Crystal & Space group & Case & Method & Remark & Result \\
\hline
amorphous In-Zn-O with In:Zn = 2:1 & - & In atom (bonded to 4 O; to 5 O without the defect; 2.83 Å from the defect) at an O vacancy (charge +2; the missing O was bonded to 2 In and 1 Zn; nearest metals In at 2.4 Å, Zn at 2.6 Å, In at 2.8 Å, In at 3.0 Å and In at 3.1 Å) & r²SCAN & not checked against measurements; a learned potential made the glass; without the cell's charged background, about 0.2 eV higher per unit of positive charge; with the core hole its sign may differ & In 1s binding energy shift without final-state effects, relative to the In average in the defect-free film 0.25 eV; In 1s binding energy shift in the initial-state approximation, relative to the same atom without the defect 0.24 eV \\
first-formed intermediate in the aqueous reaction of HF with the SiO₂ model cluster SiF₃-OSi(OH)₃ that cleaves the silicon–oxygen bond & - & 6 further explicit waters, etchant at 1 mol/L, associative path; at this point: adduct & B3LYP-D4/C-PCM & - & silicon–oxygen separation along the bond to the leaving group 1.647 Å \\
α-TeO₂ & - & Y dopant on a Te site & DD-RSH-CAM & the host's gap may be too wide; this method missed its lab check & (2+/-) charge transition level above the VBM 1.42 eV; (2+/-) charge transition level below the CBM 3.55 eV \\
amorphous In-Ga-O with In:Ga = 1:5 & - & Ga atom (neighbours O at 1.83, 1.86 and 1.87 Å; H at 1.58 Å; nearest metal Ga at 2.93 Å; 1.58 Å from the defect) at an O vacancy holding two H (charge 0; as two H on metals; the missing O was bonded to 3 Ga; nearest metals Ga at 1.9 Å, Ga at 2.0 Å, Ga at 2.1 Å, Ga at 3.7 Å and Ga at 3.9 Å) & HSE06 ΔSCF on r2SCAN geometries & not checked against measurements; a learned potential made the glass & Ga 2p XPS binding energy shift vs. the mean over Ga atoms in the defect-free film 0.17 eV \\
amorphous HfO2 on amorphous InGa3Zn2O8 & - & model's only O atom bonded to two Hf and one In in the amorphous HfO2 in a stack & PBEsol on HSE06 geometries & atoms' shifts narrowly missed their lab check; one small model of the interface & initial-state O 1s binding energy minus the mean value inside amorphous HfO₂ -0.17 eV \\
NaCl-type SrO with 2 Mg substituted for Sr per 16 formula units & - & one quasi-random cell, stress-free & HSE06 on r2SCAN+rVV10 geometries & not checked against measurements & mixing enthalpy at 0 K relative to 0.875 rock-salt SrO + 0.125 rock-salt MgO 178.3 meV per formula unit \\
α-Ga₂O₃ & R3̄c, #167 & As dopant on an O site, charge +5, As relaxed off the site, like an interstitial beside a vacancy, no free-carrier scattering, averaged over directions & PBEsol (partly with r2SCAN force constants) + T-matrix and Boltzmann transport & the same calculation in r2SCAN missed its lab check on dopants that give free carriers; the defect's scattering is probably a little low & defect concentration at which κ_latt(300 K) is 10% below its defect-free value 9e+18 cm^-3; defect concentration at which κ_latt(300 K) is 50% below its defect-free value 1.3e+20 cm^-3 \\
α-cristobalite SiO₂(101) surface with 4.9 NH₂/nm² & - & band of the Si-N stretch of NH2 bonded to Si (one mode per cell) at the reacting site before the step N-H* + SiMe3(NMe2) → N-SiMe3* + HNMe2, 1.6 nm² cell & r2SCAN+rVV10 & one of several forms of this termination & mean bond length ⟨r⟩ of the stretching bonds 1.706 Å; Cartesian harmonic force constant k coupling the two atoms along their bond 22.6 eV/Å² \\
monoclinic ZrO₂ & P2₁/c, #14 & N dopant on an O site next to a N dopant on an O site, charge -1, spin 1/2, on the O site with 4 Zr at a mean 2.21 Å and the O site with 4 Zr at a mean 2.21 Å, about Ci symmetry, nucleus: Zr with 6 O at 2.07 to 2.27 Å and 1 N at 2.27 Å, 2.27 Å from the atom with the most spin, mean of 2 alike & PBEsol on HSE06 geometries & this charge is never the stable one & quadrupole interaction constant eQV_zz/h for zirconium-91 -19.3 MHz; Voronoi spin population of the atom 0.010 electrons \\
InGaZnO4 (R3m) with Pb on 11.1% of the In sites (1.4×10²¹ cm⁻³) & - & crystal with Ga and Zn in separate layers, periodic array of neutral dopants, at the undoped r2SCAN lattice, no spin-orbit coupling & HSE06 on r2SCAN geometries & not checked against measurements; the conduction band edge is ill-defined & lowest majority-spin CBM sublevel shift (doped minus undoped) -1.357 eV; spectral weight of the lowest level arising from conduction-band-edge splitting in the majority-spin channel 43 %; shift ΔE of the second-lowest CBM-derived majority-spin level upon doping 0.642 eV; SW of the second-lowest conduction-band-edge sublevel, majority spin 56 % \\
monoclinic HfO2 & P21/c & Ca on Hf's site next to interstitial Cu, in its lowest form at each charge & HSE06 & not checked against measurements & relaxation volume ΔV_rel of the +1 charge state, Fermi energy at the valence band edge 12.0 Å^3; relaxation volume for q = +1, E_F at the CBM 12.1 Å^3; formation energy shift per percent of tensile biaxial (001) strain, q = +1, at E_F = E_V -224 meV/%; formation energy strain slope, uniaxial tension ∥ [100], q = +1, E_F − E_VBM = 0 -121 meV/% \\
bare NiSi (010) substrate (Pnma axes, b < a, c) & - & O atom (bonded to C; one of 5 alike) of intact adsorbed Cr(CO)6, coverage 0.89 per nm² & PBEsol ΔSCF on r2SCAN+rVV10 geometries & its lab check passed, but had no case like this; the thin slab distorts; the surface is metastable, as it has a lower form; at best metastable, as a reacted form is lower & BE(O 1s) relative to the Fermi edge with single-line experimental calibration 532.80 eV \\
balanced reaction Ru(PF₃)₅(g) + 5 (CH₃)₂NNH₂(g) ⟶ Ru(s) + 15 HF(g) + 5 PH₃(g) + 10 HCN(g) & - & - & optB88-vdW//rev-vdW-DF2 & this method missed its lab check, putting depositions too far uphill & reaction free energy ΔG(T = 300 °C, p_i = 1 bar for each gas) -0.02 eV \\
Al & Fm3̄m, #225 & Ti randomly substituted for Al, 5.8 per 100 lattice sites, atoms at rest, averaged over directions & r2SCAN + Kubo-Greenwood on PBEsol geometries & - & ρ_0 33.7 micro-ohm cm; ρ_res/c (c = defect concentration) 5.8 μΩ cm per % of sites \\
amorphous InGaZnO_x (In/Ga/Zn molar ratio 2/3/1) & - & O atom (bonded to 2 In and 1 Ga; 3.48 Å from the defect) at an O vacancy (charge 0; the missing O was bonded to 2 In and 1 Ga; nearest metals Ga at 1.5 Å, In at 1.7 Å, In at 2.5 Å, Ga at 2.8 Å and Zn at 3.1 Å) & r²SCAN & such values missed their lab check; a learned potential made the glass & NQCC C_Q for ¹⁷O 4.01 MHz; electric field gradient asymmetry parameter 0.50 \\
cristobalite-like GeSe₂ & I4̄2d, #122 & Mo interstitial & DD-RSH-CAM & - & shortest Mo–Se separation, defect charge +3 2.58 Å; shortest Mo–Se separation, defect charge +2 2.58 Å; shortest Mo–Se separation, defect charge +1 2.50 Å; shortest Mo–Se separation, defect charge -3 2.48 Å \\